Simulation summary

1. RbScF4 (Cmcm): r2SCAN + SOC spin-orbit-induced spin splitting in the valence band 0.00 meV, valence-band spin-splitting strength α_v 0.00 eV Å, conduction-band spin splitting Δ_c 0.00 meV, linear spin-splitting coefficient of the conduction band 0.00 eV Å
2. Zn2Ge3O8 (C2/m): r2SCAN + SOC spin-orbit-induced spin splitting in the valence band 0.00 meV, valence-band spin-splitting strength α_v 0.00 eV Å, conduction-band spin splitting Δ_c 0.00 meV, linear spin-splitting coefficient of the conduction band 0.00 eV Å